Computed values

| Formula | Space group | Method | Result |
|---|---|---|---|
| Mn2Co4In5Ga | I4/mmm, no. 139 | GGA-PBEsol | net spin moment 0.4 μ_B/atom |
| CsAgSiF6 | P312, no. 149 | AM05 | atomic volume 20 Å3/atom |
| ordered Hf0.5Zr0.5Au | P4mm, no. 99 | LDA | D(E) averaged from about 0.2 eV below to about 0.2 eV above E_F 0.475 states/eV per atom; mean carrier speed at the Fermi energy 5.194 10⁵ m/s |
| ScHfNbO6 | P-31c, no. 163 | GGA-PBEsol | atomic volume 12 Å3/atom |